DFT results

With r2SCAN, from the optical spectrum, we obtain for C14 HfAl2 (space group P63/mmc) a free-carrier plasma energy of 2.38 eV.